Computed values

r2SCAN+rVV10 run on Pd3PbH (Pm-3m) finished: cell volume per atom = 13.8 Å³/atom
PBEsol run on Si:As (35 nm, 3×10²⁰ cm⁻³) on Si:B (1×10¹⁸ cm⁻³) annealed for 0.05 s at 1250 °C with 5× interstitials finished: drive-in distance = 10.6 nm, R_□ = 152 Ω/sq, slope of the dopant profile at the junction = 1.56 nm/decade, activated dopant concentration at the surface = 24.6 10¹⁹ cm⁻³
r2SCAN run on CaPd2Si2 (I4/mmm), (103) face finished: E_vac − EF = 3.90 eV
r2SCAN run on Si3 slab terminated by fluorine on one face and hydrogen on the other with 10¹³ excess electrons per cm² finished: energy-gap Stark shift = 26 meV, voltage on the gate = -0.126 V, gate-stack CET = 1.85 nm